First-principles data

Crystal, Case, Functional, Remark, Result
the Rh-rich antiphase boundary on (1 0 0) with displacement vector 1/2[1 -1 1] in CsCl-type RhAl, -, LAK + Landauer transport, the same calculation in r2SCAN missed its lab check on pure metals' clean boundaries, ASR (area-specific resistance) 5.83 fΩ m²; mean electron reflection probability 72.5 %; areal Landauer conductance 0.1244 ×10¹⁵ S/m²
Σ3 (111)[1-10] symmetric tilt grain boundary in bcc W, -, LAK + Landauer transport, the same calculation in r2SCAN missed its lab check, ASR (area-specific resistance) 1.68 fΩ m²; mean electron reflection probability 55.3 %; areal Landauer conductance 0.3296 ×10¹⁵ S/m²
Σ65 (810)[001] symmetric tilt grain boundary in fcc Al, -, LAK + Landauer transport, the same calculation in r2SCAN missed its lab check, ASR (area-specific resistance) 0.251 fΩ m²; mean electron reflection probability 26.4 %; areal Landauer conductance 1.051 ×10¹⁵ S/m²
hcp Ru(0001) / C11b WSi2(110) junction, "bottom-up, matched 3:1 in-plane cells, ≤ 2% lattice strain, aligned close-packed directions", PBEsol + Landauer transport, "the same calculation in r2SCAN missed its lab check on sharp joins of pure metals; an idealized interface; sensitive to the cell, as the crystal has few channels", ASR (area-specific resistance) 13.0 fΩ m²; mean reflection coefficient for electrons arriving from the bottom Ru layer 96.5 %; average reflection probability of electrons arriving from the overlying WSi2 58.8 %; areal Landauer conductance 0.05954 ×10¹⁵ S/m²
the Σ19 (116)[1-10] symmetric tilt grain boundary in bcc Nb, -, r²SCAN + Landauer transport, this method missed its lab check, ASR (area-specific resistance) 0.653 fΩ m²; mean electron reflection probability 55.8 %; areal Landauer conductance 0.8540 ×10¹⁵ S/m²
interface of fcc Ir and C2/m CuAl with Ir(111) ∥ CuAl(010), "stack order bottom → top, 21:2 coincidence-lattice match, strained by at most 1.6%, twist angle 3° between consecutive crystals' close-packed rows", PBEsol + Landauer transport, the same calculation in r2SCAN missed its lab check on sharp joins of pure metals; an idealized interface, ASR (area-specific resistance) 1.35 fΩ m²; mean reflection coefficient for electrons arriving from the bottom Ir layer 78.1 %; average reflection probability of electrons arriving from the overlying CuAl 34.8 %; areal Landauer conductance 0.4191 ×10¹⁵ S/m²
hcp Ru(0001) / L12 Ni3Si(111) junction, "stack order bottom → top, 13:4 coincidence-lattice match, strained by at most 0.2%, twist angle 14° between consecutive crystals' close-packed rows", PBEsol + Landauer transport, the same calculation in r2SCAN missed its lab check on sharp joins of pure metals; an idealized interface, ASR (area-specific resistance) 3.96 fΩ m²; mean reflection coefficient for electrons arriving from the bottom Ru layer 89.9 %; average reflection probability of electrons arriving from the overlying Ni3Si 43.1 %; areal Landauer conductance 0.1681 ×10¹⁵ S/m²
the extrinsic stacking fault on (1 1 1) with displacement vector 1/6[1 1 -2] on each of two planes in fcc Au, -, r²SCAN + Landauer transport, this method missed its lab check, ASR (area-specific resistance) 0.0406 fΩ m²; mean electron reflection probability 3.31 %; areal Landauer conductance 0.8160 ×10¹⁵ S/m²
Σ39 (752)[-111] symmetric tilt grain boundary in fcc Ir, -, LAK + Landauer transport, the same calculation in r2SCAN missed its lab check, ASR (area-specific resistance) 0.671 fΩ m²; mean electron reflection probability 57.0 %; areal Landauer conductance 0.8503 ×10¹⁵ S/m²
the Σ35 (513)[11-2] symmetric tilt grain boundary in rock-salt TiN, -, PBEsol + Landauer transport, the same calculation in r2SCAN missed its lab check on pure metals' clean boundaries, ASR (area-specific resistance) 0.947 fΩ m²; mean electron reflection probability 54.2 %; areal Landauer conductance 0.5730 ×10¹⁵ S/m²
D022 Al3Nb(112) / 4 atomic planes of hcp Ru(0001) / D022 Al3Nb(112) junction, "films in order from the bottom, supercell of 3/13/3 surface cells, strained ≤ 2.7% to match, close-packed rows of each film at 19° then 19° to those of the film below, no misorientation between the two leads", LAK + Landauer transport, "the same calculation in r2SCAN missed its lab check on sharp joins of pure metals; an idealized interface; sensitive to the cell, as the crystal has few channels", ASR (area-specific resistance) 11.5 fΩ m²; mean electron reflection probability 51.4 %; areal Landauer conductance 0.04485 ×10¹⁵ S/m²
the CsCl-type RuAl(110) / 4 atomic planes of bcc W(110) / CsCl-type RuAl(110) junction, "listed from the bottom up, matched at 2:4:2 surface cells, strained by up to 3.9%, close-packed rows parallel", LAK + Landauer transport, the same calculation in r2SCAN missed its lab check on sharp joins of pure metals; an idealized interface, ASR (area-specific resistance) 7.18 fΩ m²; mean electron reflection probability 90.4 %; areal Landauer conductance 0.1259 ×10¹⁵ S/m²
the bcc W(110) / C54 TiSi2(001) junction, "listed from the bottom up, matched at 11:4 surface cells, strained by up to 1.7%, each crystal's close-packed rows turned from the last one's by 12°, with a the shortest axis and c the longest", PBEsol+SOC + Landauer transport, the same calculation in r2SCAN missed its lab check on sharp joins of pure metals; an idealized interface, ASR (area-specific resistance) 2.05 fΩ m²; mean reflection coefficient for electrons arriving from the bottom W layer 63.4 %; average reflection probability of electrons arriving from the overlying TiSi2 48.3 %; areal Landauer conductance 0.2730 ×10¹⁵ S/m²
asymmetric 61.9° grain boundary (1 -5 5)/(-7 -1 1) (Σ17) in fluorite CoSi2, -, PBEsol + Landauer transport, the same calculation in r2SCAN missed its lab check on pure metals' clean boundaries; may depend on the cell's size; a form of nearly equal energy has another resistance; may not be converged, ASR (area-specific resistance) 2.86 fΩ m²; 1 − T̄ for electrons incident from the (1 -5 5) grain (T̄ = mean transmission probability) 69.8 %; 1 − T̄ for electrons incident from the (-7 -1 1) grain (T̄ = mean transmission probability) 69.6 %; areal Landauer conductance 0.2437 ×10¹⁵ S/m²
bcc Mo(110) / one sheet of graphene / hcp Ru(0001) junction, "layers listed bottom up, coincidence at 17:24:18 surface cells, strain ≤ 2.6%, successive twists 5° then 29° between close-packed directions, zigzag direction for the 2D sheet", r²SCAN + Landauer transport, this method missed its lab check on sharp joins of pure metals; an idealized interface; a layer is distorted or partly rebuilt, ASR (area-specific resistance) 2.92 fΩ m²; mean reflection coefficient for electrons arriving from the bottom Mo layer 76.5 %; 1 − T̄ for electrons incident from the upper Ru (T̄ = mean transmission probability) 83.6 %; areal Landauer conductance 0.2744 ×10¹⁵ S/m²
hcp Ru(0001) / melt-quenched TiO (thickness ≈ 7 Å) / hcp Ru(0001) trilayer, "mean of 3 small samples, listed from the bottom up, close-packed rows parallel", r²SCAN + Landauer transport, this method missed its lab check on sharp joins of pure metals; a learned potential made the glass, ASR (area-specific resistance) 9.74 fΩ m²